Formula & Space group & Case & Theory & Work function φ [eV] \\
\hline
Bi2SrZn & I4/mmm & (1 0 1) surface & DFT-PBEsol & 3.8 \\